Calculated properties

Crystal, Space group, Case, Functional, Remark, Result
tetragonal titanium diantimonide (TiSb₂), No. 140, "neutral hydrogen interstitial defect, 24-atom cell, Sb-rich", PET-OMAD-S (machine-learned potential), -, defect formation enthalpy ΔHf 0.58 eV
trigonal triniobium octachloride (Nb₃Cl₈), No. 164, "neutral copper interstitial defect, 44-atom cell", DFT-LDA, doubtful, mean density of states in a window of roughly ±0.4 eV centred on EF 0.234 states/eV per atom